Calculated properties

BaNbAs (P4/nmm) | r2SCAN+rVV10 | layer thickness d (between outermost atomic centres): 6.57 angstrom | monolayer strain on release from the crystal: 0.4 % | layer-to-layer distance in the crystal: 11.07 angstrom | d_min (interlayer, atom to atom): 5.22 angstrom
(1 1 -1) monoclinic Mg3PtO2(BO3)2 surface (C2/m, monoclinic), terminated by O over 2 O | r²SCAN | surface energy: 1.2 J m⁻²
SrMgGe (Pnma), (101) surface, ending in SrGe over Sr | r²SCAN | isotropic part of the surface stress tensor (positive for tension): 0.5 N/m
InCr3VTe8 (R3m), (01-12) surface, ending in 2 Te over CrTe2 | r2SCAN+rVV10 | work function Φ: 5.3 eV
orthorhombic Rb2ZnH4 (rubidium zinc hydride) (Pnma, orthorhombic), (1 0 0) surface, terminated by Rb over H, from the bulk band edges | r²SCAN | ionization potential: 4.4 eV
Mn3CrS8 (R-3m) | r2SCAN+rVV10 | layer thickness d (between outermost atomic centres): 2.82 angstrom | layer-to-layer distance in the crystal: 5.84 angstrom | d_min (interlayer, atom to atom): 3.58 angstrom
tetragonal AgCd2AlS4 (silver cadmium aluminum sulfide) (I-42m, tetragonal), (1 0 1) surface, terminated by half a plane of Ag over S | r²SCAN | surface energy: 0.5 J m⁻²
Mg0.875Zn0.125GeP2 (I-42d, tetragonal), randomly substituted solid solution | HSE | computed bandgap energy: 2.1 eV
Al2Ge2O7 (C2/c), N on O's site, site 8f at 0.1 0.08 0.1 | r2SCAN with HSE06 band edges | luminescence band width at 300 K for capture of an electron by the defect with charge 0: 0.79 eV
GaN, Li migration by the interstitial mechanism, wurtzite, charge +1 | RPA+ on r2SCAN's orbitals (remark: this method missed its lab check) | migration barrier along [0 0 1]: 1.20 eV
hexagonal BN, C substituting for N neighboring Be substituting for B | PBE0 | charge-state transition level (1+/0) referenced to the VBM: 0.61 eV | charge-state transition level (0/1-) referenced to the VBM: 2.24 eV | charge-state transition level (1-/2-) referenced to the VBM: 3.87 eV
orthorhombic Sr2ZnS3 (strontium zinc sulfide) (Pnma, orthorhombic), S-on-Zn antisite defect | r2SCAN with HSE06 band edges (remark: further charges may be stable) | luminescence band width at 300 K for capture of an electron by the defect with charge -1: 0.42 eV
(0 0 1) titanite-type CaAlTaO5 surface, terminated by half a plane of CaAlO over O | r²SCAN | energy of occupied surface states above the valence band maximum: 0.43 eV | isotropic part of the surface stress tensor (positive for tension): 2.7 N/m
triclinic Mg4TiN4 (magnesium titanium nitride) (P-1, triclinic), N vacancy, 2i site at (0.34, 0.32, 0.53), under the growth conditions most favorable for the defect | r2SCAN with HSE06 band edges | formation energy with the Fermi level at midgap: 0.02 eV
orthorhombic La7GdO12 (lanthanum gadolinium oxide) (I212121, orthorhombic), (1 1 1) surface, terminated by O over 2 O, from the bulk band edges | HSE | ionization potential: 6.0 eV
MgGe2O5 (P-1), O vacancy, site 2i at 0.12 0.95 0.25 | HSE | charge-state transition level (2+/0) referenced to the VBM: 3.03 eV | charge-state transition level (2+/0) under the CBM: 1.64 eV | charge-state transition level (0/1-) referenced to the VBM: 4.60 eV | charge-state transition level (0/1-) under the CBM: 0.06 eV | charge-state transition level (1-/2-) referenced to the VBM: 4.65 eV | charge-state transition level (1-/2-) under the CBM: 0.01 eV
monoclinic Nb5S8 (niobium sulfide) (C2/m, monoclinic) | r2SCAN+rVV10 | layer exfoliation energy: 28.3 meV/Å² | energy cost per atom of exfoliating a layer: 42 meV/atom | density of states D(E_F) of the free-standing layer: 0.34 per eV per atom | single-layer work function Φ: 6.18 eV | layer thickness d (between outermost atomic centres): 9.54 angstrom
tetragonal Ag2GaBSe4 (I-4, tetragonal), Si substituting for Ga | r2SCAN with HSE06 band edges | charge-state transition level (1+/1-) referenced to the VBM: 1.61 eV | charge-state transition level (1+/1-) under the CBM: 0.32 eV
monoclinic Ta2PtSe2S4 (C2/m, monoclinic) | r2SCAN+rVV10 | ΔE_f: -0.9 eV per atom
(1 0 0) tetragonal CuGaGeTe4 surface (I-4, tetragonal), terminated by 2 Te over CuGaGe | r2SCAN+rVV10 | computed surface gap: 0.37 eV
euclase (BeAlSiO4(OH)), (0 1 0) surface, terminated by BeOH over O | r²SCAN | surface relaxation Δz of the outer Be atoms (relative to the slab center, outward positive): -0.33 angstrom | surface relaxation Δz of the outer O atoms (relative to the slab center, outward positive): -0.06 angstrom | surface relaxation Δz of the outer H atoms (relative to the slab center, outward positive): -0.04 angstrom
SrBi2O6 (P-31m), interstitial O, in equilibrium with the phases into which the crystal would decompose | r2SCAN with HSE06 band edges | formation energy with the Fermi level at midgap: 0.97 eV
tetragonal CaCuN (calcium copper nitride) (P42/mmc, tetragonal), Ca self-interstitial | HSE (remark: further charges may be stable) | charge-state transition level (2+/1+) referenced to the VBM: 1.33 eV | charge-state transition level (2+/1+) under the CBM: 0.06 eV | charge-state transition level (1+/0) referenced to the VBM: 1.37 eV | charge-state transition level (1+/0) under the CBM: 0.01 eV
(0 1 0) monoclinic KSbS2 surface (C2/c, monoclinic), terminated by K over Sb, from the bulk band edges | r2SCAN+rVV10 | ionization potential: 4.2 eV